{"formula": "Al2ZnNiBe2", "sg": "Pm", "case": "at 12 GPa", "xc": "DFT (PBEsol)", "V/N [Å^3/atom]": 11.7}